Computed values

* SrSnP2Se6 [No. 4]: r²SCAN, of the electrons alone, at long wavelengths Δn 0.044, index of refraction 2.736
* ThCo2B2 [No. 139]: r2SCAN meta-GGA mass density 9.80 g/cm³, signed distance to the hull of all other phases (positive above) -57 meV per atom, cohesive energy (E_coh) 6.03 eV per atom, N(EF) 0.33 per eV per atom
* Na2PdAs2 [No. 63]: r2SCAN meta-GGA optical dielectric constant 12.44, minimum optical phonon frequency at q = 0 21 cm⁻¹, frequency of the highest optical mode at the Γ point (LO–TO splitting included) 297 cm⁻¹
* Y3CSb [No. 63]: r2SCAN meta-GGA volume per atom 23.7 Å3/atom
* Ni2P3S [P-1]: HSE06 hybrid DFT computed band gap Eg 1.24 eV
* RhBe [Pm-3m]: r2SCAN meta-GGA r2SCAN electron-phonon resistivity at 300 K in the lowest-resistivity direction 6.02 uOhm cm, r2SCAN electrical resistivity anisotropy ratio (max/min) 1, ρph(77 K) from Ziman's resistivity formula 0.71 uOhm cm, r2SCAN relative temperature coefficient of the electron-phonon resistivity, d(ln ρ)/dT, at 300 K 0.40 % per K, r2SCAN Drude scattering time τ at 300 K 10.5 fs, Drude plasma frequency calculated with r2SCAN 8.81 eV
* Pd3Ge [Pbam]: r2SCAN meta-GGA formation energy -0.29 eV per atom
* SrCaNi2P2 [No. 187]: r2SCAN meta-GGA resistivity ρ at 300 K 17.8 uOhm cm
* KGaI2Br2 [No. 9]: r²SCAN+rVV10 volume per atom 38.7 Å3/atom
* Li2BaGeS4 [No. 121]: HSE06 hybrid DFT computed band gap Eg 3.15 eV [lab value: band gap 3.66 eV (tetragonal)]
* Li4PdPt3H4 [P4/mmm]: phonons alone in PBEsol, at 300 K electron mean free path λ (300 K) 27.1 nm
* LaPd2Ge [No. 166]: r2SCAN meta-GGA mass density 8.49 g/cm³, signed distance to the hull of all other phases (positive above) 100 meV per atom, cohesive energy (E_coh) 4.82 eV per atom, N(EF) 0.54 per eV per atom